Simulation summary

PrRhSi in P213 by r2SCAN meta-GGA -> crystallographic density Dx 7.08 g/cc, formation energy with respect to competing phases -13 meV atom⁻¹, DOS at EF 0.29 per eV per atom